DFT results

With r2SCAN, we obtain for a (10$\bar{1}$0) slab of hexagonal TaC (No. 194) a surface energy γ of 2.6 J/m². Experiment gives TaC (phase not stated) a mean surface energy of 1.29 J/m² (1373 K).